A Zn atom (neighbours O at 1.94, 1.95, 1.98 and 2.08 Å; nearest metal Zn at 2.69 Å) in amorphous In-Zn oxide (In:Zn = 1:5) (defect-free, quenched sample 3) was studied in LAK ΔSCF on r2SCAN geometries (remark: not checked against measurements; a learned potential made the glass), where its EB(Zn 2p) − ⟨EB(Zn 2p, defect-free film)⟩ equals 0.15 eV.

Within r2SCAN ΔSCF, a Zn dopant on a Ga site complexed with H in an interstitial position in CuAu-type In₀.₅Ga₀.₅As (In and Ga in alternate (001) planes (the real alloy is mostly random), charge 0, atom: Zn with 3 As at 2.39 to 2.42 Å, part of the defect) (remark: such values missed their lab check, which had only other elements; one k-point can split like atoms by about 0.3 eV) is found to have a Zn 2p core-level shift with respect to Zn_Ga in the -1 charge state of 0.71 eV, a Zn 2p BE shift due to initial-state effects, relative to the Zn-on-Ga defect at q = -1 of 0.67 eV and a Zn 2p XPS shift due to final-state effects (referenced to zinc substituting for gallium in the -1 charge state) of 0.04 eV.

A Zn atom (with a share of the trapped electrons; neighbours O at 1.98, 2.02 and 2.10 Å; nearest metal In at 2.72 Å; 4.08 Å from the defect) at interstitial H (charge -1; as a hydroxyl; nearest metals Zn at 2.5 Å, Zn at 2.6 Å, Zn at 2.7 Å, In at 2.9 Å and Zn at 3.2 Å) in amorphous In-Zn oxide (In:Zn = 1:1) was studied in HSE06 ΔSCF on r2SCAN geometries (remark: not checked against measurements; a learned potential made the glass; it may ionize in a larger cell; metals trap two of the electrons, and in HSE06 such forms are almost never as stable as charge +1; without the cell's charged background, about 0.2 eV higher per unit of positive charge), where its EB(Zn 2p) − ⟨EB(Zn 2p, defect-free film)⟩ equals -0.31 eV.

Within LAK ΔSCF on r2SCAN geometries, the nearest metal to an H on metal at an O vacancy holding one H (charge -1; with two electrons trapped on metals) in a-In–Ga–Zn–O with cation ratio In:Ga:Zn = 4:2:3 (remark: not checked against measurements; a learned potential made the glass; without the cell's charged background, about 0.2 eV higher per unit of positive charge; most sites may ionize in a larger cell; most sites are probably less stable than at charge +1) is found to have a Zn 2p core-level shift (CLS) averaged over 8 Zn sites and referenced to the mean Zn binding energy in the defect-free film of -0.11 eV, a ΔEB(Zn 2p) relative to the Zn average in the defect-free film (minimum of 8 Zn sites) of -0.33 eV and a ΔBE(Zn 2p) relative to the Zn mean in the defect-free film (max of 8 Zn sites) of 0.18 eV.

Within r2SCAN ΔSCF, a metal with a share of the trapped electrons at interstitial H (charge -1; with two electrons trapped on metals) in amorphous Ga-Zn oxide (Ga:Zn = 2:1) (remark: not checked against measurements; a learned potential made the glass; without the cell's charged background, about 0.2 eV higher per unit of positive charge; some sites may ionize in a larger cell; some sites aren't minima in HSE06; most sites include a lasting rearrangement of the glass) is found to have a Zn 2p core-level shift (CLS) averaged over 21 Zn sites and referenced to the mean Zn binding energy in the defect-free film of -0.27 eV, a ΔEB(Zn 2p) relative to the Zn average in the defect-free film (minimum of 21 Zn sites) of -0.92 eV, a ΔBE(Zn 2p) relative to the Zn mean in the defect-free film (max of 21 Zn sites) of 0.34 eV, an average Zn 2p binding energy shift of the 3 Zn atoms coordinated by 2 O, with respect to the Zn average in the defect-free film of -0.15 eV and an average Zn 2p binding energy shift of the 18 Zn atoms coordinated by 3 O, with respect to the Zn average in the defect-free film of -0.29 eV.

Within LAK ΔSCF on r2SCAN geometries, a Zn atom (neighbours O at 1.80, 1.86 and 2.05 Å; nearest metal Zn at 3.01 Å; 2.32 Å from the defect) at an O vacancy (charge +2; the missing O was bonded to 1 In and 3 Zn; nearest metals Zn at 2.3 Å, Zn at 2.3 Å, Zn at 2.5 Å, In at 2.5 Å and Zn at 3.1 Å) in In-Zn-O in the amorphous phase (In:Zn at. ratio 1:3) (remark: not checked against measurements; a learned potential made the glass; includes a lasting rearrangement of the glass; without the cell's charged background, about 0.2 eV higher per unit of positive charge) is found to have an EB(Zn 2p) − ⟨EB(Zn 2p, defect-free film)⟩ of 0.51 eV.

A Hf dopant on an Al site complexed with a Zn dopant on an Al site in w-aluminum nitride (charge 0, atom: Zn with 4 N at 2.01 to 2.06 Å, part of the defect) was studied in r2SCAN ΔSCF (remark: such values missed their lab check, which had only other elements), where its Zn 2p core-level shift with respect to Zn_Al in the -1 charge state equals 0.63 eV, its Zn 2p BE shift due to initial-state effects, relative to the Zn-on-Al defect at q = -1 equals 0.69 eV and its Zn 2p XPS shift due to final-state effects (referenced to zinc substituting for aluminum in the -1 charge state) equals -0.06 eV.

A Zn atom (neighbours O at 1.93, 2.18 and 2.36 Å; H at 1.53 Å; nearest metal Zn at 2.83 Å; 1.53 Å from the defect) at an O vacancy holding two H (charge 0; as two H on metals; the missing O was bonded to 1 Ga and 3 Zn; nearest metals Ga at 1.8 Å, Zn at 2.1 Å, Zn at 2.2 Å, Zn at 3.1 Å and Zn at 3.2 Å) in Ga-Zn-O in the amorphous phase (Ga:Zn at. ratio 1:2) was studied in r2SCAN ΔSCF (remark: not checked against measurements; a learned potential made the glass; includes a lasting rearrangement of the glass), where its EB(Zn 2p) − ⟨EB(Zn 2p, defect-free film)⟩ equals 0.65 eV.